r2SCAN + spin-orbit coupling predicts that n-type carriers in 15R-ZnS has a thermopower at 300 K for a doping level of 1e+18 cm⁻³ of -288 uV/K and a thermopower at 300 K for a doping level of 1e+19 cm⁻³ of -117 uV/K.